Within r2SCAN+D4, (BrCl)(ICl) (Aem2, orthorhombic) is found to have a strongest Raman line above 50 cm⁻¹ of 281 cm⁻¹, a scattering efficiency of the strongest Raman line above 50 cm⁻¹ of 18639.4 10⁻⁹ per cm and steradian, a scattering efficiency of all the Raman lines above 50 cm⁻¹, longitudinal ones aside of 47460.9 10⁻⁹ per cm and steradian, a share of the strongest Raman line in the area of all above 50 cm⁻¹, longitudinal ones aside of 39 % and a highest vibration at Γ, without the longitudinal shift of 359 cm⁻¹.
Within r²SCAN, RbZr$_{2}$N$_{3}$ (I4/mmm, tetragonal) is found to have a strongest Raman line above 50 cm⁻¹ of 562 cm⁻¹, a scattering efficiency of the strongest Raman line above 50 cm⁻¹ of 1486.6 10⁻⁹ per cm and steradian, a scattering efficiency of all the Raman lines above 50 cm⁻¹, longitudinal ones aside of 3517.8 10⁻⁹ per cm and steradian, a share of the strongest Raman line in the area of all above 50 cm⁻¹, longitudinal ones aside of 42 % and a highest vibration at Γ, without the longitudinal shift of 752 cm⁻¹.